First-principles data

Calculations on La3MgZn8 (space group R3m) with r2SCAN meta-GGA yield an interband ε2 (3 eV) of 9.8 and an interband ε2 (5 eV) of 6.0.

Calculations on Mg2AgGa9 (space group P4/mmm) with r2SCAN meta-GGA yield an interband ε2 (0.5 eV) of 163, an interband ε2 (0.75 eV) of 143, an interband ε2 (1 eV) of 123, an interband ε2 (1.25 eV) of 67, an interband ε2 (1.5 eV) of 37 and an interband ε2 (2 eV) of 17.

With r2SCAN+rVV10, we obtain for MgZnBi (space group C2/m) an interband ε2 (3 eV) of 23 and an interband ε2 (5 eV) of 5.4.

Calculations on TiPd8Sb2 (space group Immm) with r2SCAN meta-GGA yield an interband ε2 (3 eV) of 15 and an interband ε2 (5 eV) of 6.5.

With r2SCAN meta-GGA, we obtain for Y4SiS3 (space group Pm-3m) an interband ε2 (0.5 eV) of 40, an interband ε2 (0.75 eV) of 17, an interband ε2 (1 eV) of 5.4, an interband ε2 (1.25 eV) of 5.2, an interband ε2 (1.5 eV) of 6.0 and an interband ε2 (2 eV) of 5.7.

Calculations on YbCoC2 (space group Amm2) with r2SCAN meta-GGA yield an interband ε2 (3 eV) of 10 and an interband ε2 (5 eV) of 5.6.

Calculations on YMnNiSi2 (space group I-4m2) with r2SCAN meta-GGA yield an interband ε2 (3 eV) of 13 and an interband ε2 (5 eV) of 8.5.

With r2SCAN meta-GGA, we obtain for ZrTa4S8 (space group P6_3/mmc) an interband ε2 (3 eV) of 8.5 and an interband ε2 (5 eV) of 8.6.